Calculated properties

compound & case & theory & remark & band position (harmonic approximation) [1/cm] \\
\hline
α-cristobalite SiO$_2$(101) surface with 4.9 single silanol groups per nm² & band of the Si-O stretch of O bonded to B and Si (mixed with the bend of OH bonded to Si; bend of OH bonded to B; the higher in wavenumber of 2 such; one mode per cell) at the reacting site after the step B-O-H* + Hf(NMe2)4 → B-O-Hf(NMe2)3* + HNMe2 (earlier: BCl3 binds at O-H and loses Cl as HCl, then H2O replaces the grafted group's Cl with OH, releasing HCl (twice)), 1.6 nm² cell & r²SCAN+rVV10 & such values missed their lab check in r2SCAN+rVV10; the product may have lower forms & 1096 \\